Calculated properties

- tetragonal NbP (space group I4_1md), free-standing 1.09 nm thick (112) film, asymmetric slab of 10 atomic layers, ordered N adlayer (3.4 atoms/nm²) on the Nb-terminated top surface: r²SCAN (remark: magnetic here, unlike the bulk, perhaps spuriously; functionals differ widely on its moments) maximum magnetic moment per atomic site 0.33 μ_B, minimum local magnetic moment (negative if antiparallel to the largest) -0.04 μ_B, summed site magnetic moments Σm_i per 21-atom cell 0.39 μ_B
- H-Ge(111) surface with each top Ge atom singly terminated, etch step (*Ge)GeH(OH)2 + HCl(g) → *GeH + GeHCl(OH)2(g) (HCl breaking the last Ge-Ge back bond), simulation cell of 1.25 nm²: r²SCAN+rVV10 (remark: its k-points omit Γ, so the gap may be too wide) highest occupied level of the slab relative to the vacuum level before reaction -4.74 eV, vacuum-referenced lowest unoccupied eigenvalue of the slab prior to the step -3.25 eV, vacuum-aligned highest occupied level of the product slab, free of gaseous products -4.69 eV
- a Si vacancy with added H near the interface of SiO2 on 4H-SiC(11-20), 2.3 Å into the 4H-SiC from interface 1: HSE06 (remark: one site in one model; the defect moves or rebonds away from this site; its rebonding leaves an atom further out short of a bond; the passivant doesn't stay bonded at the defect; its depth differs with its charge; not checked against measurements) energy gain on capture of a free H atom (positive if bound) without change of the charge state +2 2.89 eV, energy gain on capture of a free H atom (positive if bound) without change of the charge state +1 3.44 eV, hydrogen binding energy referenced to the isolated atom (ε_F = E_VBM of 4H-SiC, positive if favorable) 2.89 eV, BE w.r.t. free H atom (positive = bound, midgap E_F in 4H-SiC) 3.44 eV
- the gas-phase dissociation Y(OH)(OiPr)2 → Y(OH)(OiPr) + OiPr: ωB97M-V//ωB97X-D3(BJ) (remark: not checked against measurements) bond dissociation energy (BDE) at 0 K 4.86 eV
- Ga(C2H5)3·CH3C(O)OH adduct preceding gas-phase protolysis to Ga(CH3C(O)O)(C2H5)2 and C2H6, S = 0: ωB97X-D3(BJ) Ga-C bond length (bond that breaks during the reaction) 2.02 Å, Mayer bond order of the Ga–C bond broken in the reaction 0.89, H-O bond length (bond that breaks during the reaction) 0.98 Å, Mayer bond order of the H–O bond broken in the reaction 0.91, r_Ga–O (bond formed during the reaction) 2.17 Å, Ga-O Mayer bond order (bond formed by the reaction) 0.30
- Mn_5 on Ru(0001)-(2×2)-O (0.25 ML, hcp sites), energetically best mounded or standing shape: r²SCAN+rVV10 (remark: the slab's magnetism may be an artefact) shortest Mn-Mn distance in the cluster 2.49 Å, shortest adsorbate–O(surface) distance 1.91 Å, net Bader charge of the cluster 2.26 e, Hirshfeld net spin population N↑ − N↓ of the cluster 5.1 μ_B, adhesion energy relative to the free cluster frozen in its supported geometry (positive = bound) 10.62 eV
- a-Ga2O3, one Ar atom, at one cell's bottleneck, in a ring of 5 Ga and 5 O atoms, centred 1.67 Å from the nearest atom of the undisturbed glass, closest contact Ar to O 2.36 Å: PBE0-D3(BJ) on r²SCAN+rVV10 geometries (remark: not checked against measurements; a learned potential made the glass; bonds of the glass change; a lower path may be missing; the top is approximate, as no saddle converged) permeation barrier (highest point on the lowest-barrier path through the glass, relative to the free gas) 4.71 eV, activation energy for diffusion, from the most stable site to the top of the easiest path through the glass 4.40 eV
- amorphous Zr41Si11N48 with one Zr atom replaced by P, avg. over sites: RPBE on r²SCAN geometries (remark: not checked against measurements; a learned potential made the glass) substitution energy relative to bulk P and bulk Zr 3.39 eV
- amorphous In-Zn oxide (In:Zn = 5:1), In atom (bonded to 4 O; 2.84 Å from the defect) at an O vacancy (charge +2; the missing O was bonded to 4 In; nearest metals In at 2.3 Å, In at 2.7 Å, In at 2.7 Å, In at 2.8 Å and In at 3.4 Å): r²SCAN (remark: such values missed their lab check, which had only other elements; a learned potential made the glass) quadrupole coupling constant C_Q of ¹¹⁵In 239 MHz, EFG asymmetry parameter η 0.82
- non-crystalline In-Zn oxide of metal composition In:Zn = 2:1, In atom (bonded to 5 O and 1 H; to 6 O without the defect; 2.28 Å from the defect) at an O vacancy holding two H (charge 0; as two H on metals; the missing O was bonded to 4 In; nearest metals In at 1.7 Å, In at 2.4 Å, In at 2.4 Å, In at 2.8 Å and Zn at 3.7 Å): r²SCAN (remark: not checked against measurements; a learned potential made the glass; includes a lasting rearrangement of the glass; with the core hole its sign may differ) initial-state chemical shift of the In 1s binding energy from its mean in the defect-free film 0.29 eV, initial-state In 1s core-level binding energy shift relative to the same atom in the defect-free structure 0.49 eV
- bare β-Si3N4(0001), C atom (bonded to 3 H and C) of intact adsorbed Pt(MeCp)Me3, coverage 0.67 per nm²: PBEsol ΔSCF on r²SCAN+rVV10 geometries (remark: its lab check passed, but had no case like this; the surface is metastable, as it has a lower form; partly dissociated, with a bond stretched by over 18%; at best metastable, as a reacted form is lower) binding energy E_b of the carbon 1s level with respect to the vacuum level of the surface without adsorbates (calibrated to one measured line) 291.12 eV
- bare Ti(0001), N atom (in C2H6N; bonded to 2 C, and to 2 Ti of the surface) of reacted SiMe2(NMe2)2 (split into C4H10NSi (on Ti), 2 × H (on Ti) and C2H6N (on Ti)), coverage 0.84 per nm²: RPBE ΔSCF on r²SCAN+rVV10 geometries (remark: not checked against measurements; other products may be lower) work-function-corrected N 1s BE shift (adsorbate-free surface Φ added) relative to N bonded to 2 C and Si in gas-phase Me2Si(NMe2)2 -0.72 eV
- bare Cu(111), surface Cu atom (bonded to H and 9 Cu, and to Si of the adsorbate; level with the adsorbate-free surface's top heavy atom; one of 2 alike) beside intact adsorbed SiH3(NEt2), coverage 1.14 per nm²: PBEsol ΔSCF on r²SCAN+rVV10 geometries (remark: its lab check passed, but had no case like this) Cu 2p3/2 BE (vs. E_F, one-point calibration to experiment) 933.40 eV, Cu 2p3/2 CLS relative to the substrate component 0.59 eV
- clean GaAs(110) surface, Ta atom (bonded to 5 Cl, and to As of the surface) of intact adsorbed TaCl5, adsorbate coverage of 0.74 per nm²: r²SCAN on r²SCAN+rVV10 geometries (remark: less sure, as electrons probably drifted into a level that the hole pulls down) Ta Bader charge (core-hole state, incl. hole charge) 1.99 e, Bader electrons gained by the adsorbate upon core-hole creation (overestimates the charge transfer) 0.74
- H-terminated Si(100)-(2×1) with one H per dimer atom, reaction Si-H* + Al(OMe)3 → Si-Al(OMe)2* + MeOH (ligand exchange on a hydrogen-ended surface), in-plane supercell area of 1.18 nm²: r²SCAN+rVV10 TS bond length of the new H-O bond 1.29 Å, TS bond length of the new Al-Si bond 2.67 Å, TS bond length of the scissile Si-H bond 1.83 Å, TS bond length of the scissile Al-O bond 1.80 Å, imaginary wavenumber of the transition state (lower limit) 1067 1/cm
- TiN (space group Fm-3m), (113) surface, unreconstructed, vicinal to Ti-ended (111), lowest-energy edge termination in PBEsol at midway chemical potentials, whose least coordinated atom is N with 3 neighbours, with 1.3 more N atoms per period than the crystal and its terraces would have: PBEsol (remark: not checked against measurements) work function 4.52 eV [lab value: TiN (Fm-3m): work function 3.75 eV]
- wurtzite AlN, Ge-Ge pair (Ge_Al–Ge_Al), lowest formation energy configuration for each q: HSE06 (remark: the pair may not be bound; not checked against measurements) minimum eigenvalue of the elastic dipole tensor P(q = +2), electron chemical potential at the VBM (positive for a defect that expands the host) -5.2 eV, elastic dipole P_mid (intermediate eigenvalue, positive for outward expansion of the crystal), charge +2, E_F = VBM -5.2 eV, maximum eigenvalue of the elastic dipole tensor P_ij for q = +2 and E_F = E_VBM (positive = expansive) 14.6 eV
- non-crystalline In-Ga oxide of metal composition In:Ga = 1:1, O atom (bonded to 2 In and 1 Ga; 2.67 Å from the defect) at an O vacancy holding two H (charge +2; as one H on metal and a hydroxyl; the missing O was bonded to 3 In and 1 Ga; nearest metals In at 2.0 Å, In at 2.2 Å, Ga at 2.4 Å, In at 2.8 Å and In at 3.8 Å): r²SCAN (remark: such values missed their lab check; a learned potential made the glass) ¹⁷O quadrupole coupling C_Q (eQV_zz/h) 4.97 MHz, EFG asymmetry parameter η 0.58
- *CH3OH → *CH3O + *H on CO*-precovered Mo(110), 12.5 CO* nm⁻², in-plane cell area 1.12 nm²: RPBE//rev-vdW-DF2 E_TS − E(separately adsorbed products) 1.20 eV, TS energy shift, covered minus clean surface, gas-referenced 1.60 eV
- TaN(100) (cubic, clean, distorted), surface Ta atom (bonded to 5 N, and to N of the adsorbate; 0.5 Å below the adsorbate-free surface's top heavy atom; one of 3 alike) beside intact adsorbed Hf(NEtMe)4, adsorbate coverage of 0.65 per nm²: r²SCAN+rVV10 (remark: the thin slab distorts; the surface is metastable, as it has a lower form) shortest Ta–N bond length 2.18 Å, distance from Ta to its farthest bonded N neighbor 2.30 Å, bond length between surface Ta and adsorbate N 2.37 Å
- c-BN, Mg-vacancy pair (Mg_B–V_N), charge -1, spin 1/2, about Cs symmetry, nucleus: Mg with 3 N at 1.93 to 1.95 Å, part of the defect, 2.28 Å from the atom with the most spin: HSE06 (remark: the isotropic part lacks core polarization) ²⁵Mg isotropic hyperfine coupling constant 0.87 MHz, anisotropic ²⁵Mg hyperfine coupling constant b (A∥ = a + 2b) -3.07 MHz
- 4H-SiC, Ru on the C site (Ru_C), polytype 4H, cubic (k) C lattice site, charge state 0: HSE06 (remark: from a small supercell, whose images affect the defect strongly; rough, as it relaxed to another structure than r2SCAN's; that move may be an artifact of one k-point) on-site spring constant k_min of ruthenium in the most compliant direction 23.7 eV/Å², on-site IFC of Ru (intermediate axis) 23.7 eV/Å², on-site force constant of Ru along the stiffest direction 31.1 eV/Å²
- NiCl adsorbed on Si-terminated NiSi2(111) precovered with 15.6 Ni per nm², in-plane cell area 1.15 nm²: rev-vdW-DF2 shortest bond from adsorbate Ni to surface Ni 2.35 Å, shortest Ni-Si distance (adsorbate Ni, surface Si) 2.41 Å, shortest Cl-Ni distance (adsorbate Cl, surface Ni) 2.30 Å, internal Ni-Cl bond length of the adsorbate 2.16 Å
- hydroxylated anatase TiO2(001), with 4.7 terminal OH per nm², C atom (in C8H24N4Ta; bonded to 3 H and N; one of 8 alike) of the adsorbed product of the step O-H* + Ta(NMe2)5 → O-Ta(NMe2)4* + HNMe2, coverage 0.78 per nm²: HSE06 ΔSCF on r²SCAN+rVV10 geometries (remark: not checked against measurements; the real surface's full reconstruction is left out; the product may have lower forms) core-level C 1s binding-energy shift relative to C bonded to 3 H and N in gaseous Ta(NMe2)5 0.59 eV
- non-crystalline In-Zn oxide of metal composition In:Zn = 1:2, In atom (bonded to 6 O at 2.06 to 2.36 Å), undefected host, quenched structure no. 5: r²SCAN with semicore states (remark: such values missed their lab check, which had only other elements; a learned potential made the glass; the sign means little, as η is near 1) quadrupole coupling constant C_Q of ¹¹⁵In 173 MHz
- 5-layer stack of H-MoTe2 in AbA BcB CaC BcB AbA stacking, registry given bottom first, anions in caps: optB86b-vdW (remark: not checked against measurements) lattice parameter fixed to that of the isolated monolayer 3.518 Å, dipole potential step (upper vacuum relative to lower vacuum) 0.0 mV, out-of-plane 2D polarization (positive upward) 0.000 pC/m
- α-Al2O3, Ta on the Al site (Ta_Al), spin magnetic moments of 1 and 0 μB in charge states -3 and -4, respectively, metastable in charge state -4: r²SCAN (remark: one charge is never the lowest (negative U); one charge would lose its carrier to a band; such values missed their lab check) emission FWHM at 0 K for hole capture in charge state -4 0.65 eV
- reaction IrCp(CO)2* + O* → Ir(cyclo[CCHCHCHCH])(CO)2* + OH* on Ir(111) precovered with 7.4 O per nm², in-plane cell area 1.61 nm²: r²SCAN+rVV10//rev-vdW-DF2 (remark: the same calculation in rev-vdW-DF2 missed its lab check on clean surfaces' barriers) activation barrier with respect to the separately adsorbed reactants 1.79 eV
- NiAl3 (space group Pnma), cementite-type structure, axes c < a < b, in tension along [001], other stresses relaxed: PBEsol true stress in tension at 13.8% strain 9.88 GPa, true stress in tension at 15% strain 9.88 GPa, true stress in tension at 17.5% strain 9.64 GPa
- monoclinic GaAl7N8 (space group Cm), Er on the Al site (Er_Al), ordered alloy structure, 2a position with 4 bonds to N averaging 1.90 Å in the host, μ − μ(element) = 0 eV for Er and 0 eV for Al: r²SCAN with HSE06 band edges + a polaron self-interaction correction (remark: not converged with the cell's size; the guest's 4f shell is frozen; not checked against measurements) formation energy at the VBM for charge state +1 0.85 eV
- Cp adsorbed on Si-terminated Mo5Si3(110): RPBE//rev-vdW-DF2 (remark: the same calculation in rev-vdW-DF2 missed its lab check) formation energy ΔE_f with respect to gaseous CH4 and H2 6.73 eV
- bare (110)-oriented tantalum surface, surface Ta atom (bonded to 10 Ta, and to W and Cl of the adsorbate; 0.1 Å below the adsorbate-free surface's top heavy atom) beside the adsorbed product of the step WCl4* → WCl3* + Cl* (earlier: WCl5 dissociates at its bond to Cl), adsorbate coverage of 0.81 per nm²: RPBE ΔSCF on r²SCAN+rVV10 geometries (remark: its lab check passed, but had no case like this; the product may have lower forms) Ta 4f7/2 BE (vs. E_F, one-point calibration to experiment) 21.72 eV, Ta 4f7/2 CLS relative to the substrate component 0.16 eV